With DD-r2SCANH, we obtain for rock-salt thallium chloride (under biaxial strain of +2% in the (110) plane) a calculated bandgap energy of 3.65 eV. Experiment gives unstrained TlCl (Pm-3m) a band gap of 3.22 eV (indirect). Calculations on Ru2Cu3 [R-3m] with GGA-PBEsol (remark: without LO-TO splitting) yield a highest-frequency Γ mode without LO–TO splitting of 265 cm-1. Calculations on MgCdZn4O6 [No. 156] with TASK yield a harmonic average of the effective mass of holes over crystal directions of 1.093 m_e. Calculations on CoPtNi2Si4 [No. 38] (Amm2 configuration, 60% heteroatomic pairs) with LAK (remark: doubtful: it includes the strain energy of another functional's geometry) yield an energy relative to the I4mm ordering with 100% unlike pairs of 0.068 meV per atom. Calculations on Zr2NbSn2Se10 [P3m1] with v2-sregTM yield a mean density of states in a window of roughly ±0.4 eV centred on EF of 0.215 states/eV per atom. Calculations on Ba4Mg3Zn [P4/mmm] (-1.2% biaxial strain in the (001) plane) with PET-MAD-S 1.6 (machine-learned potential) yield a volume of 39.1 Å^3/atom. With rVV10, we obtain for Si2H4O2SSe [No. 7] (remark: doubtful) an electron effective mass m* of 1.94 m_e. With HSE, we obtain for SrCd2InGe [No. 107] a mean density of states in a window of roughly ±0.2 eV centred on EF of 0.194 states/eV per atom.